Computed values

* chalcopyrite SnBeAs2 (#122): HSE06 computed minimum direct band gap 1.51 eV, computed energy gap including spin-orbit interaction 1.19 eV
* Ga2CuAsS2 (#119): HSE06 computed minimum direct band gap 1.14 eV, computed energy gap including spin-orbit interaction 1.12 eV, calculated density 4.67 g/cm^3, formation energy with respect to competing phases 40 meV atom⁻¹
* Al2Si2O7 (#14): HSE06 computed minimum direct band gap 7.12 eV
* SrUO8Se2 (#2): HSE06+D3 computed minimum direct band gap 3.88 eV, calculated density 5.34 g/cm^3, formation energy with respect to competing phases -9 meV atom⁻¹
* TiNb2O6 (Pmn21): HSEsol computed minimum direct band gap 1.28 eV, calculated density 5.52 g/cm^3, formation energy with respect to competing phases 22 meV atom⁻¹
* Y2CSe (#166): HSE06 computed minimum direct band gap 0.85 eV
* Ba3GaN3 (P63/m): HSE06 computed minimum direct band gap 1.28 eV, computed energy gap including spin-orbit interaction 1.17 eV
* Mg11Mn2O13 (Immm): r2SCAN+U computed minimum direct band gap 3.49 eV
* CuY2Ge4O12 (#2): HSE06 computed minimum direct band gap 4.60 eV
* SnK2As2S6 (#147): r2SCAN+rVV10 computed minimum direct band gap 1.72 eV
* CaAsP2 (P-1): HSE06 computed minimum direct band gap 0.36 eV
* TiSnO4 (Cmmm): HSE06 computed minimum direct band gap 3.40 eV, computed energy gap including spin-orbit interaction 3.41 eV